DFT results

r2SCAN+rVV10 run on bare NiSi(010), in the setting Pnma, whose b is the shortest axis, surface Ni atom (bonded to 4 Si; level with the surface's top heavy atom; one of 4 alike) (remark: the thin slab distorts; the surface is metastable, as it has a lower form) finished: shortest bond length Ni-Si = 2.19 Å, longest bond length Ni-Si = 2.33 Å